1. MnAuO3 [P21/m], (100) surface, 4.4 Å film: DFT (PBEsol) (remark: not the ground state) ionization energy 6.06 eV
2. CsRbTlSb [No. 44], (0 1 0) surface plane, d$_{slab}$ = 12.4 Å: hybrid DFT (HSE06) ionization energy 2.03 eV
3. RbH2OF [Pnma], (010) surface, 6.2 Å film: DFT (PBEsol) ionization energy 6.37 eV
4. MgC2 [P42/mnm], (100) surface, 11.8 Å film: DFT (PBEsol) ionization energy 6.14 eV
5. MnNi2S6 [C2/m], sheet, 1 layer: DFT (r2SCAN) ionization energy 5.90 eV
6. MgSO4 [I-4], (100) surface, 10.4 Å film: MS-PBEl ionization energy 8.24 eV
7. Na$_{3}$Ca$_{2}$TaO$_{6}$ [No. 70], (0 0 1) surface plane, d$_{slab}$ = 9.8 Å: optB88-vdW ionization energy 3.93 eV
8. ordered Rb$_{0.8}$K$_{0.2}$I [No. 139], (0 0 1) surface plane, d$_{slab}$ = 18.1 Å: N12 ionization energy 5.29 eV
9. molybdenum ditelluride (MoTe$_{2}$) [No. 187], nanosheet, 3-layer stack: HISS+SOC (remark: doubtful) ionization energy 5.05 eV; vs lab value: MoTe2 (P63/mmc): ionisation energy = 4.9 eV ((0001) face, photoemission)
10. BeZnSn$_{2}$As$_{4}$ [No. 121], (1 0 0) surface plane, d$_{slab}$ = 14.4 Å: HSEsol ionization energy 4.59 eV
11. Cd$_{2}$Hg$_{3}$STe$_{4}$ [No. 8], (0 1 0) surface plane, d$_{slab}$ = 9.0 Å: r2SCAN+D4 ionization energy 5.42 eV
12. CdInSbSe [No. 160], (11$\bar{2}$0) surface plane, d$_{slab}$ = 13.4 Å: hybrid DFT (HSE06) ionization energy 5.31 eV
13. SrAlSiH [P3m1], (11-20) surface, 16.8 Å film: HSEsol ionization energy 4.35 eV
14. lithium hafnium chloride (Li$_{2}$HfCl$_{6}$), nanosheet: DFT (r2SCAN) ionization energy 8.53 eV
15. zinc molybdate (ZnMoO$_{4}$), substitutional cadmium impurity at the zinc site in a sheet, site fraction 1/6: HISS (remark: doubtful) ionization energy 9.33 eV
16. Ag2HgGeSe4 [I-42m], (100) surface, 5.9 Å film: optPBE-vdW ionization energy 5.81 eV